1. Si(110) covered with hydrogen except at the reacting site, band of the Si-H stretch of SiH bonded to three Si (2 modes per cell) beside the reacting site before the step SiH2Cl2(g) → SiHCl2* + H* (at two bonded surface atoms (bare Si and bare Si)), cell area 1.3 nm²: DFT-PBEsol (remark: not checked against measurements; rough, from few k-points) infrared intensity (per cell, summed over both in-plane directions) 120 km/mol
2. α-cristobalite SiO₂(101) surface with 4.9 single silanol groups per nm², band of the torsion of OH bonded to Si (one mode per cell) at the reacting site before the step O-MoCl4* + SiH4 → O-MoHCl3* + SiH3Cl (earlier: MoCl5 binds at O-H and loses Cl as HCl), cell area 1.6 nm²: rev-vdW-DF2 (remark: not checked against measurements) infrared intensity (per cell, field normal to the surface) 5.8 km/mol